According to DFT (PBEsol), Ta substituting for Al at the Σ3 (111)[1-10] symmetric tilt grain boundary in RuAl with the CsCl structure (areal solute density 1/0.62 nm⁻²) (remark: not checked against measurements) has an E_seg,min (from a substitutional site in bulk RuAl, negative if bound) of 0.56 eV.
According to r2SCAN meta-GGA, S substituting for Al at the coincidence interface of RuAl(110) with O-terminated α-quartz SiO2(0001) (substituting on the most compressed Al site, one solute atom per 1.26 nm², matched at 10:6 surface cells, rotated by 0°, SiO2 strained by 1.1% and -1%) (remark: not checked against measurements; an idealized interface, with no sites tried inside the SiO2; the partner has distorted; may not be fully relaxed; the host has moments that may be an artifact; the interface was relaxed in a higher electronic state) has an energy change on moving the solute from a substitutional site in bulk RuAl to the segregation site of -0.76 eV.
According to r2SCAN meta-GGA, Mo substituting for Ru at the coincidence interface of RuAl(110) with Ta-terminated WC-type TaN(0001) (one solute atom per 1.51 nm², matched at 6:10 surface cells, rotated by 24.7°, TaN strained by 1.6% and -0.5%) (remark: not checked against measurements; an idealized interface, with no sites tried inside the TaN) has an E_seg,min (from a substitutional site in bulk RuAl, negative if bound) of -0.05 eV.